With r2SCAN meta-GGA, we obtain for hexagonal LaAlGe (lanthanum aluminum germanide) (No. 191) (lattice fixed to that of LaGaGe) a ρ × λ parallel to the c axis of 32.57 10⁻¹⁶ Ω m².

Calculations on orthorhombic HfTaB4 (No. 47) with GGA-PBEsol yield a room-temperature resistivity of 7.8 μΩ·cm.